Calculated properties

With PET-MAD-S 1.6 (machine-learned potential), we obtain for NbW2B6 (No. 166) a bulk modulus B of 225 GPa. Calculations on Nb2WZn (No. 123) with DFT-HSE06 yield an E_f of -0.03 eV per atom. With PET-MAD-S 1.6 (machine-learned potential), we obtain for LaAgTe (P4/nmm) a frequency of the lowest Γ-point optical mode (negative values denote imaginary frequencies) of 38.20 cm^-1. With DFT-r2SCAN, we obtain for NbRu3Co2 (No. 187) a net magnetic moment μ of 0.70 μB/atom.